[r2SCAN+rVV10] SiPh(OMe)3 adsorbed on α-cristobalite SiO2(101) with 4.9 single silanols per nm², coverage 0.61 per nm², intact (remark: this method missed its lab check): adsorption energy (negative if bound) = -1.12 eV
[optB88-vdW//rev-vdW-DF2] MoOI3 on Si-terminated tetragonal MoSi2(112) (remark: the same calculation in rev-vdW-DF2 missed its lab check; some starts fell apart, so it may be short-lived): adsorption energy (negative if bound) = -3.95 eV, formation energy (against Mo(s), HI(g), H2O(g) and H2(g)) = -5.02 eV
[vdW-DF2] MeOH adsorbed on Co(0001), with a full layer of H in fcc hollows, coverage 1.19 per nm², intact (remark: not checked against measurements): adsorption energy (negative if bound) = -0.23 eV
[HSE06-D3//r2SCAN+rVV10] fluorinated α-Al2O3(0001) (15.3 bridging F/nm²) with adsorbed SiH2, coverage 0.73 × 10¹⁴ cm⁻², molecular state (remark: not checked against measurements; at best metastable, as a reacted form is lower in r2SCAN+rVV10): adsorption energy (negative if bound) = -0.38 eV
[rev-vdW-DF2] CH2 adsorbed on bare Cu(111), coverage 1.14 per nm², intact (remark: the same calculation in r2SCAN+rVV10 missed its lab check): adsorption energy (negative if bound) = -3.31 eV
[r2SCAN+rVV10] Al(NMe2)3 adsorbed on bare Ge(100), with buckled dimers (p(2×2)), coverage 0.78 × 10¹⁴ cm⁻², molecular state (remark: this method missed its lab check; counts from the monomer, though the vapour can be largely dimers): adsorption energy (negative if bound) = -2.78 eV
[RPBE-D3//r2SCAN+rVV10] SiH2(NHtBu)2 adsorbed on amorphous Si3N4 with 4.3 NH2 and 4.3 NH per nm², coverage 0.43 × 10¹⁴ cm⁻², molecular state (remark: not checked against measurements; one small patch, and a learned potential made the glass; the surface is metastable, as it has a lower form): adsorption energy (negative if bound) = -0.93 eV
[r2SCAN+rVV10] SiMe3(NEt2) adsorbed on bare Ru(0001), coverage 0.99 × 10¹⁴ cm⁻², molecular state (remark: this method missed its lab check): adsorption energy (negative if bound) = -1.35 eV